Computed values

CrMoN2 (space group No. 164) by MACE-MPA-0 (machine-learned potential) => elastic stiffness c44 196.8 GPa, Voigt-Reuss-Hill Poisson ratio ν_VRH 0.298, polycrystalline P-wave velocity 9.189 km/s, S-wave velocity of the polycrystalline material 4.927 km/s, elastic-constant Debye temperature T_D 780.0 K
TiSi2O6 (space group No. 21), C222 chemical order, 33% hetero-pairs by PBE => cell volume per atom 16 Å3/atom
HgZnSSe (space group No. 160), +3% biaxial strain parallel to (0001) by LDA => cell volume per atom 24 Å3/atom
NbRh3 (space group Pm-3m) by MACE-MPA-0 (machine-learned potential) => polycrystalline P-wave velocity 6.334 km/s, S-wave velocity of the polycrystalline material 3.503 km/s, elastic-constant Debye temperature T_D 471.6 K
SrSc2ZrO6 (space group No. 123), in the SrSc2TiO6 lattice by PBEsol => avg. NN distance r_NN 2.123 Å, mean bond length between the Zr site and its 12 nearest neighbours 2.605 Å
LiZn2InSe4 (space group No. 121) by PET-OMAD-S (machine-learned potential) => bulk modulus 46 GPa
Al6WO12 (space group No. 148) by LDA (remark: doubtful) => average electron effective mass 6.02 m₀
WSe2 (tungsten diselenide), nanosheet by PBEsol => CBM depth below vacuum 3.5 eV
Cr3O (space group No. 163), -1.2% axial strain in the [0001] direction by PBEsol => cell volume per atom 10 Å3/atom
AuAgSn2 (space group No. 187) by LDA => density of states within about 0.2 eV of the Fermi energy 0.388 states/eV per atom
PtSiCSn (space group P3m1), at 12 GPa by PBE => density of states within about 0.2 eV of the Fermi energy 0.277 states/eV per atom
SrAl2ZrO6 (space group No. 121) by SevenNet-l3i5 (machine-learned potential) => frequency of the lowest Γ-point optical mode (negative values denote imaginary frequencies) -198.8 1/cm